Computed values

coesite (silica) (C2/c, #15) by DD-r2SCANH → computed band gap 10.25 eV; vs experiment: SiO2 (quartz, P3121): band gap = 9.0 eV (approximate)
BeLiNi₂ (Fm3̄m, #225) by PBEsol → heat of formation -0.16 eV per atom
Na3Cu3P2 (R-3m) by r2SCAN → total magnetic moment per atom 0.00 μ_B/atom
rhombohedral zinc chloroborate boracite by HSE06 → computed minimum direct energy gap 6.83 eV